Relaxed structures from a DFT study of the aqueous cleavage of the Si-C bond of Si(OH)3-CH3 (a cluster model of a low-k organosilicate) by F⁻; 6 further explicit waters

They can include metastable forms and fragments. Learned potentials proposed many of the starting structures.

The reactants' complex (1 C, 1 F, 18 H, 9 O and 1 Si atoms, charge -1, singlet), relaxed in B3LYP-D4 in a continuum of water:
30
pbc="F F F"
O 1.236 -0.464 -0.84
Si 0.158 -1.641 -0.428
O -0.114 -1.572 1.204
O -1.278 -1.396 -1.183
C 0.785 -3.292 -0.97
F 2.311 0.979 0.925
O 2.026 -0.875 2.689
O -1.6 0.672 2.025
O -2.727 0.794 -0.417
O 0.768 1.336 -2.827
O -0.971 2.812 -1.24
O 0.247 2.57 1.279
H 1.673 0.116 -0.131
H 0.667 -1.409 1.802
H -1.827 -0.607 -0.949
H 0.965 -3.305 -2.057
H 0.063 -4.089 -0.731
H 1.736 -3.526 -0.465
H 1.752 -0.494 3.536
H 2.203 -0.093 2.088
H -1.122 -0.162 1.821
H -0.929 1.379 1.843
H -2.457 0.78 0.542
H -3.696 0.759 -0.43
H 0.313 0.891 -3.557
H 0.941 0.625 -2.16
H -1.681 2.166 -1.034
H -0.373 2.327 -1.855
H -0.121 2.712 0.376
H 1.052 2.003 1.143

The products' complex (1 C, 1 F, 18 H, 9 O and 1 Si atoms, charge -1, singlet), relaxed in B3LYP-D4 in a continuum of water:
30
pbc="F F F"
O 0.447 -1.015 -0.7
Si 1.501 -0.945 0.484
O 0.934 -1.278 1.983
O 2.311 0.47 0.628
C -1.207 1.541 2.223
F 2.659 -2.074 0.206
O 1.39 -0.22 -3.063
O -1.45 0.776 -1.157
O -1.166 -2.995 2.068
O -0.159 3.163 -0.993
O -1.436 -2.864 -0.637
O 2.28 1.991 -1.612
H -1.641 0.588 1.891
H 0.189 -1.928 2.056
H 2.347 1.049 -0.181
H -1.022 1.502 3.307
H -1.903 2.361 1.996
H -0.258 1.707 1.695
H 0.998 -0.575 -2.213
H 0.629 -0.017 -3.628
H -0.74 0.104 -0.935
H -2.106 0.689 -0.449
H -1.354 -3.033 1.094
H -0.917 -3.899 2.314
H -0.129 3.401 -0.054
H -0.674 2.313 -1.019
H -2.253 -2.426 -0.92
H -0.722 -2.16 -0.711
H 2.004 1.287 -2.245
H 1.447 2.487 -1.427

An intermediate (1 C, 1 F, 18 H, 9 O and 1 Si atoms, charge -1, singlet), relaxed in B3LYP-D4 in a continuum of water:
30
pbc="F F F"
O -1.143 -1.624 -0.791
Si -1.396 -0.025 -1.342
O -0.275 1.176 -0.95
O -0.478 -0.332 -2.798
C -3.049 0.39 -2.137
F -2.181 0.281 0.299
O -1.028 -0.01 2.71
O 1.451 -2.186 -0.257
O 2.338 0.382 -1.011
O 1.501 -1.119 2.325
O 2.664 1.315 1.502
O 0.066 2.368 1.624
H -1.588 -1.798 0.052
H -0.346 1.58 -0.059
H -0.89 -0.999 -3.364
H -3.274 1.46 -1.987
H -3.868 -0.175 -1.663
H -3.069 0.191 -3.219
H -0.169 -0.473 2.564
H -1.474 -0.013 1.834
H 1.698 -3.083 -0.526
H 0.499 -2.069 -0.517
H 2.21 -0.574 -0.829
H 1.407 0.715 -1.083
H 1.991 -0.285 2.156
H 1.509 -1.579 1.455
H 3.54 1.686 1.687
H 2.678 1.019 0.551
H -0.343 1.646 2.15
H 1.02 2.136 1.623
